{"compound": "Lu₂MoN₂O₂", "space_group": "P-6m2", "method": "GGA-PBEsol", "volume [A^3/atom]": 12.9}
{"compound": "CdI2-type NiO₂", "system": "+0.75% (0001) biaxial strain", "method": "DFT-LDA", "volume [A^3/atom]": 9.0}
{"compound": "W3Al", "space_group": "Pm-3n", "method": "r²SCAN", "volume [A^3/atom]": 15.4}
{"compound": "Ni2GeSi", "space_group": "Pmm2", "system": "+1% uniaxial strain along [100]", "method": "r²SCAN", "volume [A^3/atom]": 12.2}
{"compound": "GaAlN2", "space_group": "P3m1", "method": "PET-MAD-S 1.6 (machine-learned potential)", "volume [A^3/atom]": 10.9}
{"compound": "TaNbO₅", "space_group": "Pm", "method": "MACE-MPA-0 (machine-learned potential)", "remark": "doubtful", "volume [A^3/atom]": 14.3}
{"compound": "CuZr", "space_group": "Pm-3m", "system": "under uniaxial strain of -1% in the [110] direction", "method": "GGA-PBEsol", "volume [A^3/atom]": 16.7}
{"compound": "Ni₃Cd₃AlAs", "space_group": "Pmm2", "system": "under 2.5 GPa pressure", "method": "GGA-PBE", "volume [A^3/atom]": 15.8}